{"compound": "NbSe2", "system": "2D sheet, +2% equibiaxial in-plane strain", "method": "GGA-PBEsol", "density of states within about 0.2 eV of the Fermi energy [states/eV per atom]": 0.947}